First-principles data

Q: What does ωB97X-D3(BJ) give for gaseous SbF⁺ (doublet, cation of: antimony monofluoride)?
A: The energy of zero-point vibrations is 0.046 eV and the vibrational wavenumber in the harmonic approximation is 735 1/cm.